Calculated properties

compound, system, theory, remark, shortest Mo-Si contact [Å], Bader charge on the molybdenum solute [e], expansion normal to the boundary relative to the clean boundary [Å]
Mo substituted for Ti at the (113) twin boundary in TiSi2 (C54 structure), "solute coverage 2.79 nm⁻², axes a < b < c", r2SCAN, the solute's site lies off the boundary plane, 2.47, 0.10, 0.00